| Formula | Space group | System | Functional | Electron work function [eV] |
|---|---|---|---|---|
| monoclinic intermetallic Ta2NbAl9 | C2/m, monoclinic | (100) facet, 13.6 Å thick film | DFT (LDA) | 4.5 |
| intermetallic Pt2Ni3Cu | - | (001) surface slab, approximately 12 Å in thickness, {101}-oriented in the parent tetragonal frame, cobalt in place of the outermost nickel | DFT (LDA) | 5.6 |